Relaxed structures from a DFT study of W substituting for Al at the Σ5 (310)[001] symmetric tilt grain boundary in θ-CuAl2

They can include metastable forms and reference structures, such as a clean host or a free molecule. Learned potentials proposed many of the starting structures, and made any amorphous part.

A bicrystal and its third vector (Al111Cu56W), relaxed in r2SCAN:
168
Lattice="9.5995 0 0 -2.3999 9.4891 0.0001 0 0.0001 26.7133" pbc="T T T"
Cu 1.18 1.054 0.001
Cu 3.588 1.061 0.001
Cu 5.979 1.064 0.001
Cu 8.388 1.061 0.001
Al -0.022 3.395 0.001
Al 4.79 3.398 0.001
Al 2.386 5.185 0.001
Al 7.182 5.264 0.001
Al 0.008 6.383 0.001
Al 4.763 6.389 0.001
Al 2.384 8.311 0.001
Al 7.177 8.303 0.001
Al -0.013 8.801 1.515
Al 4.779 8.81 1.516
Al 2.385 2.553 1.643
Al 7.185 2.553 1.648
Cu -1.19 4.744 1.984
Cu 1.156 4.745 1.993
Cu 3.611 4.747 1.993
Cu 5.959 4.742 1.986
Al -0.016 0.729 2.251
Al 4.783 0.727 2.25
Al 2.381 6.947 2.261
Al 7.181 6.945 2.278
Al -0.018 3.115 3.518
Al 4.783 3.117 3.514
Al -0.015 6.294 3.63
Al 4.783 6.297 3.624
Cu -1.213 8.554 3.791
Cu 1.178 8.555 3.791
Cu 3.585 8.552 3.788
Cu 5.979 8.558 3.788
Al 2.382 1.298 4.076
Al 7.182 1.294 4.08
Al 2.385 4.502 4.221
Al 7.182 4.497 4.214
Al 2.382 6.934 5.394
Al 7.181 6.926 5.383
Al -0.018 0.588 5.469
Al 4.782 0.591 5.462
Cu 1.186 2.826 5.732
Cu 3.582 2.826 5.73
Cu 5.984 2.829 5.728
Cu 8.38 2.828 5.733
Al -0.014 5.069 6.016
Al 4.783 5.075 6.01
Al 4.785 8.282 6.048
Al -0.018 8.275 6.058
Al 2.377 1.178 7.279
Al 7.189 1.18 7.279
Al 2.384 4.403 7.349
Al 7.179 4.408 7.345
Cu -1.215 6.645 7.629
Cu 1.185 6.643 7.644
Cu 3.585 6.654 7.636
Cu 5.984 6.658 7.623
Al 2.379 8.882 7.866
Al 7.192 8.887 7.89
Al -0.014 2.528 7.968
Al 4.785 2.542 7.966
Al -0.012 4.958 9.148
Al 4.785 4.977 9.141
Al -0.007 8.164 9.294
Al 4.778 8.196 9.261
Cu 3.575 0.903 9.516
Cu 5.993 0.917 9.514
Cu 1.195 0.896 9.575
Cu 8.378 0.914 9.575
Al 2.404 3.161 9.713
Al 7.165 3.177 9.71
Al 7.194 6.343 9.848
Al 2.377 6.384 9.884
Al -0.009 2.489 11.065
Al 4.788 2.503 11.064
Al 7.187 8.722 11.109
Al 2.379 8.813 11.136
Cu 3.564 4.731 11.348
Cu 1.218 4.662 11.381
Cu 6.006 4.741 11.358
Cu 8.353 4.665 11.388
Al -0.024 6.844 11.725
Al 4.788 6.899 11.686
Al 7.136 0.602 11.848
Al 2.43 0.614 11.851
Al -0.015 1.099 13.358
W 4.782 1.255 13.358
Al 2.454 3.003 13.357
Al 7.111 3.004 13.357
Al -0.014 4.085 13.358
Al 4.781 4.117 13.358
Al 2.408 5.987 13.358
Al 7.165 6.009 13.358
Cu 1.181 8.314 13.358
Cu 3.579 8.307 13.358
Cu -1.22 8.361 13.358
Cu 5.99 8.355 13.357
Al 2.43 0.615 14.864
Al 7.135 0.603 14.867
Al -0.024 6.844 14.99
Al 4.789 6.899 15.029
Cu 1.218 4.663 15.334
Cu 8.353 4.666 15.327
Cu 3.565 4.731 15.367
Cu 6.006 4.741 15.357
Al -0.01 2.489 15.65
Al 7.187 8.723 15.606
Al 2.379 8.813 15.579
Al 4.788 2.503 15.652
Al 2.378 6.385 16.832
Al 7.195 6.344 16.868
Al 2.404 3.161 17.002
Al 7.165 3.178 17.006
Cu 1.195 0.896 17.141
Cu 8.378 0.914 17.14
Cu 3.575 0.903 17.199
Cu 5.993 0.917 17.201
Al -0.007 8.165 17.421
Al 4.778 8.196 17.455
Al -0.012 4.959 17.567
Al 4.785 4.977 17.574
Al -0.014 2.528 18.748
Al 4.785 2.542 18.749
Al 2.379 8.883 18.849
Al 7.192 8.887 18.825
Cu -1.215 6.646 19.086
Cu 1.185 6.643 19.071
Cu 3.585 6.655 19.08
Cu 5.984 6.658 19.093
Al 2.378 1.178 19.436
Al 7.189 1.18 19.436
Al 2.384 4.403 19.366
Al 7.179 4.409 19.371
Al -0.014 5.069 20.699
Al 4.783 5.076 20.705
Al -0.018 8.275 20.658
Al 4.785 8.283 20.668
Cu 1.186 2.826 20.983
Cu 3.582 2.827 20.985
Cu 5.984 2.829 20.987
Cu 8.38 2.829 20.983
Al -0.018 0.589 21.246
Al 4.782 0.591 21.254
Al 2.382 6.934 21.321
Al 7.181 6.926 21.332
Al 2.385 4.503 22.494
Al 7.182 4.497 22.501
Al 2.382 1.298 22.639
Al 7.182 1.294 22.635
Cu -1.213 8.555 22.924
Cu 1.178 8.555 22.924
Cu 3.585 8.552 22.927
Cu 5.979 8.558 22.928
Al -0.015 6.294 23.086
Al 4.783 6.297 23.092
Al -0.018 3.115 23.198
Al 4.783 3.117 23.202
Al 7.181 6.945 24.438
Al -0.016 0.729 24.464
Al 4.783 0.727 24.465
Al 2.381 6.947 24.455
Cu -1.19 4.744 24.732
Cu 1.156 4.745 24.722
Cu 3.611 4.747 24.722
Cu 5.959 4.743 24.73
Al 2.385 2.553 25.072
Al 7.185 2.554 25.067
Al -0.013 8.802 25.201
Al 4.779 8.81 25.199

A bicrystal and its third vector (Al55Cu28W), relaxed in r2SCAN:
84
Lattice="4.7997 0 0 2.3999 9.4891 0.0001 -0.0001 0.0003 26.6732" pbc="T T T"
Cu 1.19 1.071 0.002
Cu 3.6 1.071 0.002
Al 4.795 3.41 0.001
Al 2.395 5.232 0.002
Al 4.795 6.397 0.001
Al 2.395 8.318 0.002
Al 4.795 8.814 1.511
Al 2.395 2.566 1.642
Cu 3.622 4.758 1.991
Cu 5.968 4.758 1.991
Al 4.795 0.746 2.251
Al 2.395 6.961 2.27
Al 4.795 3.133 3.517
Al 4.795 6.314 3.623
Cu 3.598 8.573 3.787
Cu 5.992 8.573 3.787
Al 2.395 1.313 4.074
Al 2.395 4.522 4.216
Al 2.395 6.949 5.39
Al 4.795 0.613 5.462
Cu 1.198 2.853 5.729
Cu 3.592 2.853 5.729
Al 4.795 5.101 6.017
Al 4.795 8.293 6.045
Al 2.395 1.19 7.257
Al 2.395 4.438 7.336
Cu 3.593 6.678 7.643
Cu 5.997 6.678 7.643
Al 2.395 8.903 7.878
Al 4.795 2.554 7.964
Al 4.795 4.992 9.143
Al 4.795 8.211 9.282
Cu 1.209 0.925 9.522
Cu 3.581 0.925 9.522
Al 2.395 3.175 9.684
Al 2.395 6.413 9.899
Al 4.795 2.476 11.06
Al 2.395 8.838 11.139
Cu 1.221 4.684 11.345
Cu 3.569 4.684 11.345
Al 4.794 6.825 11.691
Al 2.395 0.581 11.894
W 4.794 1.196 13.338
Al 2.395 2.905 13.334
Al 4.795 3.995 13.339
Al 2.395 5.92 13.339
Cu 3.589 8.25 13.339
Cu 6 8.25 13.339
Al 2.395 0.583 14.782
Al 4.795 6.826 14.986
Cu 1.221 4.684 15.332
Cu 3.569 4.684 15.333
Al 2.395 8.84 15.538
Al 4.795 2.476 15.617
Al 2.395 6.414 16.778
Al 2.395 3.175 16.993
Cu 1.209 0.926 17.155
Cu 3.581 0.926 17.155
Al 4.795 8.212 17.395
Al 4.795 4.993 17.534
Al 4.795 2.555 18.713
Al 2.395 8.905 18.799
Cu 3.593 6.679 19.034
Cu 5.997 6.679 19.034
Al 2.395 4.439 19.341
Al 2.395 1.191 19.42
Al 4.795 8.294 20.632
Al 4.795 5.102 20.66
Cu 1.198 2.854 20.948
Cu 3.593 2.854 20.948
Al 4.795 0.614 21.216
Al 2.395 6.95 21.287
Al 2.395 4.523 22.461
Al 2.395 1.314 22.603
Cu 3.598 8.574 22.89
Cu 5.992 8.574 22.89
Al 4.795 6.315 23.054
Al 4.795 3.134 23.16
Al 4.795 0.747 24.426
Al 2.395 6.962 24.407
Cu 3.622 4.759 24.686
Cu 5.968 4.759 24.686
Al 2.395 2.567 25.035
Al 4.795 8.815 25.165
